Simulation summary

* TaMnGe (space group P-62m), (11-21) surface: r²SCAN (remark: on the MnGe side of (11−21), with the saddle 0.69 eV below the gas) barrier to splitting gaseous H2 in r2SCAN 0 eV
* Sr6Cd5 (space group Immm), (001)-oriented surface: r²SCAN (remark: on the SrCd side of (001), next to Cd and Sr) barrier to splitting gaseous H2 in r2SCAN 0.186 eV, energy of H2's fragments side by side in r2SCAN -0.69 eV, transition-state energy for splitting H2 in r2SCAN 0.19 eV
* Bi8S3 (space group R-3m), (0001)-oriented surface: r²SCAN (remark: on (0001), next to Bi and S) barrier to splitting gaseous H2 in r2SCAN 0.829 eV, transition-state energy for splitting H2 in r2SCAN 0.83 eV
* Ti9In3O2 (space group C2/m), (001) surface: r²SCAN (remark: on the O side of (001), with the saddle 0.14 eV below the gas) barrier to splitting gaseous H2 in r2SCAN 0 eV
* CdZn3S4 (space group P-43m), (100)-oriented surface: r²SCAN (remark: on (100), next to S and Zn) barrier to splitting gaseous H2 in r2SCAN 0.917 eV, energy of H2's fragments side by side in r2SCAN 0.43 eV, transition-state energy for splitting H2 in r2SCAN 0.92 eV
* Ag2HgGeTe2Se2 (space group C2), (100) surface: r²SCAN (remark: on (100), next to Ag and Se) barrier to splitting gaseous H2 in r2SCAN 1.568 eV, energy of H2's fragments side by side in r2SCAN 1.45 eV, transition-state energy for splitting H2 in r2SCAN 1.57 eV
* AlB2-type MnB2 (space group P6/mmm), (10-11)-oriented surface: r²SCAN (remark: on (10−11), next to B and Mn) barrier to splitting gaseous H2 in r2SCAN 0.422 eV, transition-state energy for splitting H2 in r2SCAN 0.42 eV
* Ca7In3O2 (space group Cmmm), (010)-oriented surface: r²SCAN (remark: on the Ca2O side of (010), nearest to Ca) barrier to splitting gaseous H2 in r2SCAN 0.236 eV, transition-state energy for splitting H2 in r2SCAN 0.24 eV